DFT results

Crystal  Space group  Case  Functional  Remark  Result
α-quartz GeO₂  P3₁21, No. 152  Ru at the Ge position  DD-RSH-CAM  a charge may not be stable; the carriers may be the host's own  upper limit of the stable charge-state range 4 e
hydroxylated m-HfO₂(001) with 7.6 bridging OH/nm²  -  band of the O-H stretch of OH bonded to two Hf (one mode per cell) at the reacting site after the step O-H* + HfCl4 → O-HfCl3* + HCl, 1.1 nm² cell  rev-vdW-DF2  not checked against measurements; the product may have lower forms  integrated IR absorption intensity per cell, polarised along the surface normal 27 km/mol
CNH adsorbed on Ru(0001)  -  -  r²SCAN+rVV10//rev-vdW-DF2  the same calculation in rev-vdW-DF2 missed its lab check  formation energy w.r.t. CH₄(g) + NH₃(g) + H₂(g) 1.40 eV
gaseous Si(NH2)  -  name: amidosilicon  binary-encounter-Bethe (BEB) theory on Hartree-Fock orbitals with an ωB97M-V threshold  not checked against measurements  ⟨σ_ion v⟩ for Maxwellian electrons at kT_e = 2 eV 1.1e-15 m³/s; ⟨σ_ion v⟩ for Maxwellian electrons at kT_e = 3 eV 4.7e-15 m³/s; ⟨σ_ion v⟩ for Maxwellian electrons at kT_e = 5 eV 1.9e-14 m³/s; ⟨σ_ion v⟩ for Maxwellian electrons at kT_e = 10 eV 6.7e-14 m³/s
non-crystalline In-Ga oxide of metal composition In:Ga = 1:5  -  Ga atom (bonded to 4 O; 3.94 Å from the defect) at an O vacancy (charge 0; the missing O was bonded to 1 In and 2 Ga; nearest metals In at 1.5 Å, Ga at 1.8 Å, Ga at 2.5 Å, Ga at 3.4 Å and Ga at 3.7 Å)  HSE06 on r²SCAN geometries  such values missed their lab check; a learned potential made the glass  nuclear quadrupole coupling constant C_Q of ⁷¹Ga 14.6 MHz
the gas-phase reaction SnCl3(OSiH3) → SnCl3 + OSiH3  -  -  PBE0-D3(BJ)  -  Sn-O bond length to the leaving ligand in the reactant 1.920 Å; total Wiberg-Mayer bond order to the leaving ligand 0.73; relaxed force constant of the bond that breaks 365 N/m; total Bader charge of the departing ligand in the reactant complex -0.62 e; vertical bond dissociation energy, electronic energy only 367 kJ/mol
organosilicate glass (SiCOH) with CH3/Si = 1 (Si₂₂C₂₂O₃₃H₆₆ model)  -  one HCl molecule  PBE0-D3(BJ) on r²SCAN+rVV10 geometries  not checked against measurements; the glass is a bond-switching model; in some cells a lower path may be missing, or the top is approximate, as no saddle converged, or one of the path's saddles is unconfirmed, so the barrier may be too low  median of E_TS − E_gas for permeation over 5 cells (TS: highest point of the easiest path through the glass, gas: free-gas reference state) 0.06 eV; migration barrier from the lowest-energy site to the highest saddle point on the most favorable path through the glass, median across 5 simulation cells 0.51 eV
gas-phase reaction Si(CH3)3(N(C(CH3)(NCH3))(CH3)) → Si(CH2)(CH3)(N(C(CH3)(NCH3))(CH3)) + CH4  -  -  ωB97M-V//PBE0-D3(BJ)  this method missed its lab check on main-group barriers  one-step enthalpy of activation, 298 K 325.5 kJ/mol
cubic In₂O₃  -  Cr at the In position, on the In site with 6 O neighbours at a mean 2.18 Å, net spin 2 μB at charge +1 and 3 μB at charge 0, in a metastable form at charge +1  DD-r²SCAN  such barriers missed their lab check, and real ones can be far lower  classical barrier to electron trapping by the defect in charge state +1, from configuration-coordinate curves 0.47 eV; activation barrier for capture of an electron at charge +1, Marcus model 0.51 eV
α-Al₂O₃  R3̄c, No. 167  H–N defect pair (Hᵢ–N_{O}), charge -1, spin 1/2, about C1 symmetry, nucleus: O with 4 Al at 1.83 to 2.00 Å and 1 H at 2.02 Å, 2.02 Å from the atom with the most spin  hybrid DFT (HSE06)  this charge is never the stable one  oxygen-17 hyperfine interaction tensor eigenvalue closest to zero -30.8 MHz; ¹⁷O HFC principal value A_ii (second largest in magnitude) -30.9 MHz; ¹⁷O HFC principal value A_ii (greatest in magnitude) -61.0 MHz; core-polarization contribution to the ¹⁷O isotropic hyperfine coupling constant 7.46 MHz
isolated system of one neutral scandium atom and one neutral niobium atom  -  lowest electronic state found, spin-unrestricted  scalar-relativistic PBE0  unlike r2SCAN's  number of unpaired electrons (n_α − n_β) at r = 1.2 Å 2; number of unpaired electrons (n_α − n_β) at r = 1.3 Å 2; number of unpaired electrons (n_α − n_β) at r = 1.4 Å 2; number of unpaired electrons (n_α − n_β) at r = 1.5 Å 2; number of unpaired electrons (n_α − n_β) at r = 1.6 Å 2; number of unpaired electrons (n_α − n_β) at r = 1.8 Å 2
added Mo atom in a-La₂O₃  -  Fermi level at mid-gap  DD-PBE0 on r²SCAN geometries  not checked against measurements; a learned potential made the glass; this method may prefer other sites  charge state with the lowest formation energy 5 e
dehydrated amorphous SiO₂ surface exposing strained silicon atoms and bearing 1.4 free OH groups per square nanometer  -  Ta atom (in Cl5Ta; bonded to 5 Cl, and to O of the surface) of reacted TaCl5 (inserted into a surface Si-O bond), coverage 0.69 per nm²  r²SCAN ΔSCF on r²SCAN+rVV10 geometries  its lab check passed, but had no case like this; one small patch, and a learned potential made the glass; the surface is metastable, as it has a lower form; its calibration, in a metal, may not carry over; other products may be lower; less sure for a transition metal in a compound  Ta 4f7/2 core-electron binding energy (CEBE) from the adsorbate-free substrate's vacuum level on a scale anchored to one measured line 32.77 eV
gaseous GaMeBr2⁺  -  doublet, cation of: dibromo(methyl)gallium  ωB97X-D3(BJ)  -  Hirshfeld charge on Ga 0.62 e; Hirshfeld charge of the methyl ligand 0.08 e; Hirshfeld charge on each Br atom 0.15 e; Hirshfeld spin population ρ_spin(Ga) 0.01; Hirshfeld spin population on the methyl ligand 0.00; Hirshfeld spin population per Br atom 0.50
otherwise H-passivated Si(001)-2×1 surface with non-rebonded SB steps  -  reaction NH3(g) → NH2* + H* (dissociative adsorption) at two neighbouring atoms of a step's edge (bare Si and bare Si), 4.73 nm² cell  r²SCAN+rVV10  this method missed its lab check on barriers; a spin crossing wasn't calculated  activation barrier relative to the adsorbed state 0.42 eV; ΔE_TS with reactants at infinite separation as reference -1.02 eV; energy barrier of the reverse step 1.46 eV
polar orthorhombic (Pca21) HfO2 with Mg on 3.12% of the cation sites and compensating vacancies on 1.56% of the O sites  -  clamped to the polar phase's (111) plane at -2% biaxial strain, in its own lowest orientation, one quasi-random Hf31MgO63 cell  r²SCAN+rVV10  -  average volume per cation 32.39 Å3; average biaxial film stress σ_f (compressive negative) -8.1 GPa
hydroxylated wurtzite ZnO(0001) with 5.6×10¹⁴ cm⁻² bridging OH groups  -  reaction O-H* + AlCl3 → O-AlCl2* + HCl (first ligand exchange), 1.08 nm² cell  RPBE//r²SCAN+rVV10  r2SCAN+rVV10 missed its lab check on barriers; the polar slab has an unscreened field  activation barrier from an intermediate 2.08 eV; ΔE_TS with reactants at infinite separation as reference -0.81 eV; reverse reaction barrier measured from an intermediate 1.55 eV
clean amorphous InGaZnO₄  -  C atom (bonded to 3 H and N; one of 6 alike) of intact adsorbed HfCp(NMe2)3, coverage 0.86 per nm²  HSE06 ΔSCF on r²SCAN+rVV10 geometries  its lab check passed, but had no case like this; one small patch, and a learned potential made the glass  C 1s core-electron binding energy (CEBE) from the adsorbate-free substrate's vacuum level on a scale anchored to one measured line 291.08 eV
copper oxide (Cu₂O)  Pn3̄m, No. 224  Si interstitial  r²SCAN with HSE06 band edges  a lower state may be missing; a further charge may be stable  upper limit of the stable charge-state range 2 e; lower limit of the stable charge states -1 e
decomposition of adsorbed Mo(PF₂)₂(PF₃)₃ to adsorbed Mo(PF₂)(PF₃)₃ and adsorbed PF₂ on the Mo(110) surface  -  -  harmonic transition-state theory on optB88-vdW//rev-vdW-DF2  the same calculation in rev-vdW-DF2 missed its lab check on barriers; the path may not begin at the reactant's pose  log10 of the backward rate constant in site⁻¹ s⁻¹ at 300 °C and unit coverages 7.9
ZnO (P63mc) with B on 6.25% of the Zn sites (2.6×10²¹ cm⁻³)  -  periodic array of neutral dopants, at the undoped r2SCAN lattice, no spin-orbit coupling  DFT (r2SCAN)  not checked against measurements  ΔE_V on doping (host-core aligned) -0.064 eV; retained spectral weight at the valence band maximum (VBM) 70 %; boron character of the valence band edge 0.0 %; E_C(doped) − E_C(undoped) with the host cores aligned -0.258 eV; band-unfolding weight of the CBM state 90 %; boron character of the conduction band edge 2.7 %
the gas-phase dissociation BCl(AsH3) → B(AsH3) + Cl  -  -  r²SCAN-D4//ωB97X-D3(BJ)  not checked against measurements; the neutral has a lower form  BDE at 0 K 4.85 eV
CH₄ on the (111) surface of platinum  -  -  optB88-vdW//rev-vdW-DF2  the same calculation in rev-vdW-DF2 missed its lab check  adsorption energy (negative values indicate binding) -0.19 eV
intermetallic VIr₃  Pm3̄m, No. 221  r2SCAN structure  DFT (r2SCAN)  -  product of bulk resistivity and electron mean free path, ρ₀λ, for constant mean free path 10.7 ×10⁻¹⁶ Ω m²
1T-CNb₂S₂  -  r2SCAN structure  LAK  without dispersion, so weakly bound layers or chains may lie too far apart  specific Sharvin conductance, (0001) plane 0.0820 ×10¹⁵ S/m²; specific Sharvin conductance, (101̄0) plane 0.480 ×10¹⁵ S/m²; specific Sharvin conductance, (112̄0) plane 0.488 ×10¹⁵ S/m²; specific Sharvin conductance, (101̄1) plane 0.459 ×10¹⁵ S/m²
Br-loss channel forming SF₄⁻ in DEA to gaseous SF₄Br  -  -  r²SCAN-D4//ωB97X-D3(BJ)  not checked against measurements; a species has a lower, rearranged form; the neutral has a lower form  thermochemical threshold at 0 K -2.14 eV
isolated Ag adatom at a close-packed step edge of Cu(100)  -  -  transition-state theory on PBEsol with r²SCAN+rVV10's prefactor  the same calculation in r2SCAN+rVV10 missed its lab check on barriers  edge-diffusion jump rate per path along the base of the step at 25 °C 8.1e+07 s⁻¹; edge-diffusion jump rate per path along the base of the step at 100 °C 6.3e+08 s⁻¹; edge-diffusion jump rate per path along the base of the step at 250 °C 6.7e+09 s⁻¹; edge-diffusion jump rate per path along the base of the step at 400 °C 2.5e+10 s⁻¹
bare (001) surface of C54-TiSi₂  -  Cl atom (in Cl4Ta; bonded to Ta, and to Ti of the surface; Cl-Ta 2.43 Å, Cl-surface Ti 2.43 Å; one of 2 alike) of reacted TaCl5 (split into Cl4Ta (on Si and Ti) and Cl (on Ti)), coverage 0.64 per nm²  PBEsol ΔSCF on r²SCAN+rVV10 geometries  its lab check passed, but had no case like this; the thin slab distorts; the surface is metastable, as it has a lower form; other products may be lower  E_B(Cl 2p3/2) (E_F = 0, calibrated to one experimental line) 199.40 eV
reaction Ir(EtCp)(chd)* → Ir(EtCp)* + chd* on Ir(111)  -  chd: 1,3-cyclohexadiene  r²SCAN+rVV10//rev-vdW-DF2  the same calculation in rev-vdW-DF2 missed its lab check; the path may rise further; only an estimate, as no saddle converged  activation barrier relative to the adsorbed reactant 0.66 eV; TS energy vs. gas-phase reactant -1.05 eV
intermetallic AuAl₂  Fm3̄m, No. 225  interstitial F diffusion  PBEsol on rescaled r²SCAN geometries  not checked against measurements; the barrier differs much at the rougher settings that chose the path; in at least one functional the barrier is too small to resolve  E_m (3D diffusion, without ZPE) -0.02 eV; ZPE-corrected 3D migration barrier (ZPE from r2SCAN) -0.04 eV
reaction of [Au(NH₃)₃(H₂O)]³⁺ with NH₃ in water to yield [Au(NH₃)₄]³⁺ and H₂O  -  -  DLPNO-CCSD(T)/CBS//B3LYP-D4 plus ωB97M-V/SMD solvation with no outer waters  the same calculation in ωB97M-V/SMD missed its lab check; the method's mean absolute error on like measurements is 9.5 log units  log K for binding at 25 °C 17.0
phosphosilicate glass with one P to eight Si (modelled as Si32P4O74)  -  reaction P-O + HCl → P-Cl + H-O of one molecule with one P-O bond, at one 1.57 Å bond picked as typical, with the attacked P bonded to 4 O, and the leaving O to 1 P and 1 Si at an angle of 122° to the bond, at the transition state  r²SCAN+rVV10  the glass is a bond-switching model  imaginary frequency ω_i of the unstable mode in an otherwise rigid glass 145 cm^-1; distance between the attacked P and the leaving O 1.88 Å; interatomic distance from the attacked P center to the Cl of the reacting molecule 2.55 Å; distance between the attacking molecule's chlorine and the transferring hydrogen 1.93 Å; distance between the leaving O and the transferred H 1.01 Å